DFT results

According to LDA on r2SCAN+rVV10 geometries, a free-standing (010) film of 6 cation layers cut from polar orthorhombic (Pca21) ZrO2 (polar axis c, 2×1 cell, bare, doped with 1 Si for Zr per 54 Å² cell, dopants in the outermost cation layer) (remark: the same calculation in r2SCAN+rVV10 missed its lab check) has a segregation energy E_seg with respect to the middle of the film (negative values favor segregation) of -0.815 eV per Si.
According to LDA on r2SCAN+rVV10 geometries, a free-standing (010) film of 6 cation layers cut from polar orthorhombic (Pca21) Hf0.5Zr0.5O2 (polar axis c, Hf and Zr in alternate planes, 2×1 cell, bare, doped with 1 Si for Hf per 53 Å² cell, dopants in the outermost cation layer) (remark: the same calculation in r2SCAN+rVV10 missed its lab check) has a segregation energy E_seg with respect to the middle of the film (negative values favor segregation) of -0.940 eV per Si.
At the r2SCAN+rVV10 level, a free-standing (110) film of 6 cation layers cut from rutile (P42/mnm) TiO2 (2×1 cell, bare, doped with 1 Si for Ti per 38 Å² cell, dopants in the outermost cation layer) (remark: this method missed its lab check) shows a segregation energy E_seg with respect to the middle of the film (negative values favor segregation) of -0.117 eV per Si.